{"formula": "AlYZn", "sg": "P6₃/mmc", "case": "under biaxial strain of -3.6% in the (0001) plane, other dimensions fixed", "xc": "DFT (LDA)", "remark": "doubtful: the average over energy may be far from the value at the Fermi level itself, and can even change the other way", "density of states within about 0.2 eV of the Fermi level [states/eV per atom]": 0.584}